Simulation summary

The reaction AlMe2(OiPr) → AlC4H10O* + CH3* (AlMe2(OiPr) = isopropoxodimethylaluminium) at a full inhibitor layer of aniline (bound by aniline → C6H6N* + ½ H2; 2.7 per nm²), less one molecule per cell, on clean W(110) surface (simulation cell cross-section 1.48 nm²) was studied in r2SCAN+rVV10 (remark: not checked against measurements), where its E_TS relative to the separated reactants equals -2.09 eV, its activation energy from the adsorbed state equals 0.09 eV, its change in transition-state energy on inhibition, inhibited minus uninhibited, most favourable site on each surface equals 0.89 eV and its reaction energy to the adsorbed products, relative to the separated reactants equals -2.44 eV.
The reaction O-H* + HfCpCl3 → O-Hf(C5H5)Cl2* + HCl (HfCpCl3 = trichloro(cyclopentadienyl)hafnium) at a full inhibitor layer of butanethiol (bound by BuSH + OH* → C4H9S* + H2O; 3.3 per nm²), less one molecule per cell, on amorphous HfO2 with 6.7 OH per nm² (1.19 nm² cell) was studied in HSE06-D3(BJ)//r2SCAN+rVV10 (remark: not checked against measurements; one patch of a glass that a learned potential made), where its E_TS relative to the separated reactants equals -0.67 eV, its activation energy from the adsorbed state equals 1.00 eV, its change in transition-state energy on inhibition, inhibited minus uninhibited, most favourable site on each surface equals 0.74 eV, its reaction energy to the adsorbed products, relative to the separated reactants equals -0.99 eV and its reaction energy including product desorption, relative to the separated reactants equals -0.68 eV.
The reaction TiI4 → TiI3* + I* at a full inhibitor layer of aniline (bound by aniline → C6H6N* + ½ H2; 4.5 per nm²) on bare TiN(100) slab (simulation cell cross-section 1.78 nm²) was studied in r2SCAN+rVV10 (remark: not checked against measurements; an unconfirmed saddle), where its E_TS relative to the separated reactants equals 1.38 eV, its activation energy from the adsorbed state equals 1.91 eV and its change in transition-state energy on inhibition, inhibited minus uninhibited, most favourable site on each surface equals 5.12 eV.
Within rev-vdW-DF2//r2SCAN+rVV10, the reaction Hf(NMe2)4 → C8H23HfN4* + H* (by C-H scission; Hf(NMe2)4 = tetrakis(dimethylamido)hafnium) at a full inhibitor layer of (dimethylamino)dimethyl(octyl)silane (bound by SiMe2(nOct)(NMe2) → SiC12H28N* + ½ H2; 1.9 per nm²), less one molecule per cell, on bare Ru(0001) (1.57 nm² cell) (remark: not checked against measurements; an unconfirmed saddle; the inhibitors move aside, over an unknown barrier; the reference layer relaxed to a lower form) is found to have an E_TS relative to the separated reactants of -0.31 eV, an activation energy from the adsorbed state of 0.73 eV and a change in transition-state energy on inhibition, inhibited minus uninhibited, most favourable site on each surface of 2.53 eV.